Computed values

Within r2SCAN, ordered Ba0.5Sr0.5AlGaO4 (P-3, No. 147) is found to have a mean electronic relative permittivity of 3.069, a long-wavelength refractive index (mean over directions) of 1.752 and a birefringence (extraordinary less ordinary index) of -0.044.
MgHg2PbTeS3 (P1, No. 1) was studied in PBEsol, where its volume equals 28 Å³ per atom.
Within PBEsol, Co9TiTa2 (P-3m1, No. 164) (-1.5% equibiaxial strain in (0001)) is found to have a calculated band gap of 0.0 eV.
Within HSEsol, rhombohedral trinickel carbide (+1% equibiaxial strain in (10-10)) is found to have a volume of 9 Å³ per atom.
Within MACE-MPA-0 (machine-learned potential), InCoMn2 (P4mm, No. 99) is found to have an energy of formation of 0.1 eV per atom.
Mo2TiWTe8 (Pmm2, No. 25) (P = 2 GPa) was studied in mBEEF, where its density of states within about 0.4 eV of the Fermi level equals 0.401 states/eV per atom.
Within PBEsol, In2GeS (I-42d, No. 122) is found to have an energy of formation of -0.2 eV per atom.
Mo4V (R-3m, No. 166) was studied in HSEsol+SOC, where its density of states within about 0.2 eV of the Fermi level equals 0.414 states/eV per atom.